We ran LAK on r2SCAN geometries on a Zn atom (bonded to 4 O; 3.60 Å from the defect) at interstitial H (charge -1; as a hydroxyl; nearest metals Ga at 2.4 Å, Zn at 2.5 Å, Ga at 2.5 Å, Zn at 2.7 Å and Zn at 2.8 Å) in amorphous InGaZnO4 (cooled at 3 K/ps) (remark: such values missed their lab check; a learned potential made the glass; it may ionize in a larger cell; metals trap two of the electrons, and in HSE06 such forms are almost never as stable as charge +1; includes a lasting rearrangement of the glass) and found that its ⁶⁷Zn NQCC (C_Q) is 12.4 MHz.